Simulation summary

According to optB88-vdW, a chromium-on-bismuth substitution in rhombohedral bismuth iron oxide (#161) (1 in 8) has a cell spin magnetic moment of 3 μB and a largest on-site spin moment of 3.624 μB. According to r2SCAN+D3(BJ), an yttrium-on-strontium substitution in Cu1 F1 Sr1 Te1 (#129) (25% Y) has a cell spin magnetic moment of 1 μB and a largest on-site spin moment of 0.207 μB. At the r2SCAN+D4 level, an arsenic-on-sulfur substitution (site 5 of 8) in Cd3 S4 Zn1 (#156) (1 in 24) shows a cell spin magnetic moment of 1 μB and a largest on-site spin moment of 0.335 μB. At the r2SCAN+D3(BJ) level, an antimony-on-sulfur substitution (site 1 of 2) in a sheet of I2 S2 Ti1 (1 in 12) shows a cell spin magnetic moment of 1 μB and a largest on-site spin moment of 0.236 μB.